crystal	symmetry	case	method	calculated widest gap near the Fermi level [eV]	calculated gap between filled and empty levels [eV]
NaAuPbTe2	P-1	Sn replacing Pb, 1/6 substitution	PBE0	1.991	1.991